Calculations on amorphous-phase Ga2O3 (in the absence of defects) with LAK on r2SCAN geometries (remark: such values missed their lab check; a learned potential made the glass) yield a mean size of the quadrupole coupling C_Q of ⁷¹Ga, highest of 8 quenched samples of 17.4 MHz and a sample-to-sample 1σ of the mean ⁷¹Ga quadrupolar coupling strength C_Q, 8 quenched samples of 0.5 MHz.

Calculations on the 36 Ga atoms in In-Ga-Zn oxide (amorphous, 2:3:1 metal atomic ratio) (melt-quench model no. 7, without defects) with LAK on r2SCAN geometries (remark: such values missed their lab check; a learned potential made the glass) yield a site-averaged absolute value of C_Q for ⁷¹Ga (all Ga sites) of 17.8 MHz, a mean abs(C_Q) of ⁷¹Ga (28 sites, Ga–O CN = 4) of 16.7 MHz and a mean abs(C_Q) of ⁷¹Ga (8 sites, Ga–O CN = 5) of 21.5 MHz.

Calculations on the 12 Ga atoms in In-Ga-Zn oxide (amorphous, 2:1:3 metal atomic ratio) (melt-quench model no. 6, without defects) with LAK on r2SCAN geometries (remark: such values missed their lab check; a learned potential made the glass) yield a site-averaged absolute value of C_Q for ⁷¹Ga (all Ga sites) of 15.1 MHz, a mean abs(C_Q) of ⁷¹Ga (8 sites, Ga–O CN = 4) of 15.4 MHz and a mean abs(C_Q) of ⁷¹Ga (4 sites, Ga–O CN = 5) of 14.6 MHz.

With LAK on r2SCAN geometries, we obtain for the 12 Ga atoms in amorphous In-Ga-Zn oxide (In:Ga:Zn = 1:1:4) (defect-free, quenched sample 6) (remark: such values missed their lab check; a learned potential made the glass) a site-averaged absolute value of C_Q for ⁷¹Ga (all Ga sites) of 14.5 MHz, a mean abs(C_Q) of ⁷¹Ga (9 sites, Ga–O CN = 4) of 14.7 MHz and a mean abs(C_Q) of ⁷¹Ga (3 sites, Ga–O CN = 5) of 14.0 MHz.

With LAK on r2SCAN geometries, we obtain for the 48 Ga atoms in amorphous Ga-Zn mixed oxide with a molar Ga-to-Zn ratio of 2:1 (melt-quench model no. 6, without defects) (remark: such values missed their lab check; a learned potential made the glass) a site-averaged absolute value of C_Q for ⁷¹Ga (all Ga sites) of 16.4 MHz, a mean abs(C_Q) of ⁷¹Ga (39 sites, Ga–O CN = 4) of 17.1 MHz and a mean abs(C_Q) of ⁷¹Ga (8 sites, Ga–O CN = 5) of 12.8 MHz.